InGaZnO₄ with an amorphous structure, Ga atom (bonded to 4 O at 1.83 to 1.84 Å), defect-free, melt-quenched sample 6 by r2SCAN with semicore states (remark: such values missed their lab check; a learned potential made the glass) → ⁷¹Ga quadrupole coupling constant (C_Q) 10.2 MHz